DFT results

Hf at the fcc Cu Σ5 (210)[001] symmetric tilt GB, solute on the roomiest Cu site, 0.86 nm² of boundary per solute atom
functional: DFT (r2SCAN)
remark: this method missed its lab check
ΔE_seg (bulk Cu substitutional reference, negative = exothermic segregation): -0.86 eV